crystal  symmetry  method  result
orthorhombic NaO4V2  Pmc21  r²SCAN+U  3d orbital population per V atom (occupied states) 3.0; band center ε_3d − E_VBM of occupied V states -3.31 eV; 2p orbital population per O atom (occupied states) 5.0; band center ε_2p − E_VBM of occupied O states -4.50 eV
triclinic C5H6N2O2S  P-1  r²SCAN+rVV10  2p orbital population per N atom (occupied states) 3.9; band center ε_2p − E_VBM of occupied N states -3.71 eV; 3p orbital population per S atom (occupied states) 1.6; band center ε_3p − E_VBM of occupied S states -6.84 eV
monoclinic GaLa2Zn2  C2/m  r²SCAN  4s orbital population per Ga atom (occupied states) 1.3; normalized first moment of the occupied Ga 4s projected density of states about EF -6.21 eV; 4p orbital population per Ga atom (occupied states) 2.7; normalized first moment of the occupied Ga 4p projected density of states about EF -1.88 eV
tetragonal B2GeIr5Mg2  P4/mbm  r²SCAN  5d orbital population per Ir atom (occupied states) 8.1; normalized first moment of the occupied Ir 5d projected density of states about EF -3.63 eV; 4s orbital population per Ge atom (occupied states) 1.3; normalized first moment of the occupied Ge 4s projected density of states about EF -10.64 eV; 4p orbital population per Ge atom (occupied states) 2.9; normalized first moment of the occupied Ge 4p projected density of states about EF -5.34 eV
monoclinic Cl6PbRb2Tl2  C2/m  r²SCAN+rVV10  4p orbital population per Rb atom (occupied states) 6.0; band center ε_4p − E_VBM of occupied Rb states -9.40 eV; 6s orbital population per Tl atom (occupied states) 1.9; band center ε_6s − E_VBM of occupied Tl states -3.28 eV; 6p orbital population per Tl atom (occupied states) 0.7; 6s orbital population per Pb atom (occupied states) 2.0
trigonal Al8CaSr3  P3m1  r²SCAN  3p orbital population per Al atom (occupied states) 2.5; normalized first moment of the occupied Al 3p projected density of states about EF -2.59 eV
orthorhombic Ag2BaLa  Pmn21  r²SCAN  5p orbital population per Ba atom (occupied states) 6.0; normalized first moment of the occupied Ba 5p projected density of states about EF -14.26 eV; 5d orbital population per La atom (occupied states) 2.4; normalized first moment of the occupied La 5d projected density of states about EF -1.57 eV; 4f orbital population per La atom (occupied states) 0.1; normalized first moment of the occupied La 4f projected density of states about EF -1.94 eV
cubic Np3O12Rb4Sr  Im-3m  r²SCAN+U  2p orbital population per O atom (occupied states) 4.7; band center ε_2p − E_VBM of occupied O states -1.91 eV
triclinic Cr2O11Ti4  P-1  r²SCAN+U  3d orbital population per Cr atom (occupied states) 4.1; band center ε_3d − E_VBM of occupied Cr states -2.54 eV; 3d orbital population per Ti atom (occupied states) 1.8; band center ε_3d − E_VBM of occupied Ti states -4.47 eV; 2p orbital population per O atom (occupied states) 4.9; band center ε_2p − E_VBM of occupied O states -3.72 eV
tetragonal CoFeGeZn  I-4m2  r²SCAN  4s orbital population per Ge atom (occupied states) 1.5; normalized first moment of the occupied Ge 4s projected density of states about EF -10.22 eV; 4p orbital population per Ge atom (occupied states) 3.4; normalized first moment of the occupied Ge 4p projected density of states about EF -4.88 eV
tetragonal BaNi4O16SrV4  I-4c2  r²SCAN+U  5p orbital population per Ba atom (occupied states) 5.9; band center ε_5p − E_VBM of occupied Ba states -10.31 eV; 3d orbital population per Ni atom (occupied states) 8.2; band center ε_3d − E_VBM of occupied Ni states -2.34 eV; 3d orbital population per V atom (occupied states) 2.9; band center ε_3d − E_VBM of occupied V states -3.28 eV
orthorhombic Ag2Ca3Sn3  Cmcm  r²SCAN  4d orbital population per Ag atom (occupied states) 9.8; normalized first moment of the occupied Ag 4d projected density of states about EF -5.06 eV; 5s orbital population per Sn atom (occupied states) 1.6; normalized first moment of the occupied Sn 5s projected density of states about EF -7.22 eV; 5p orbital population per Sn atom (occupied states) 3.7; normalized first moment of the occupied Sn 5p projected density of states about EF -1.96 eV